| Formula | Symmetry | System | Theory | Energy of the lowest unoccupied d state above the CBM (G0W0 from r2SCAN) [eV] |
|---|---|---|---|---|
| Mn(SeO3)(SeO4) | P-3 | start: r²SCAN | spin-polarised G0W0 from r2SCAN | 0.00 |
| MnTiO₄ | P-42₁m, #113 | start: r²SCAN | spin-polarised G0W0 from r2SCAN | 0.00 |
| NiMnF8 | Imm2 | start: r²SCAN | spin-polarised G0W0 from r2SCAN | 0.00 |
| spinel Ni₂GeO₄ | - | start: r²SCAN | spin-polarised G0W0 from r2SCAN | 0.87 |